DFT results

crystal, system, theory, longest Co-P bond length in the adsorbate [Å], longest F-P bond length in the adsorbate [Å], d_Co–H of the adsorbed species [Å]
"CoH(PF3)4 on the N(CH3)2-modified CoSi2(111) slab (silicon termination, initial N(CH3)2 surface density 2.7 per nm²)", 1.49 nm² surface supercell, rev-vdW-DF2, 2.08, 1.59, 1.52